Simulation summary

hybrid DFT (HSE06) run on monoclinic HfO2 (P21/c), Ag on Hf's site, charge +2, spin 1/2, about C1 symmetry, nucleus: O with 1 Ag at 2.02 Å and 2 Hf at 2.16 to 2.22 Å, 2.63 Å from the atom with the most spin finished: ¹⁷O isotropic hyperfine coupling constant = -7.54 MHz, anisotropic ¹⁷O hyperfine coupling constant b (A∥ = a + 2b) = -7.18 MHz, nuclear quadrupole coupling constant of ¹⁷O = -11.7 MHz, quadrupolar asymmetry parameter ηQ = 0.37, Voronoi spin population of the atom = 0.042 electrons, s-orbital spin population in the atom's PAW sphere = 0.001 electrons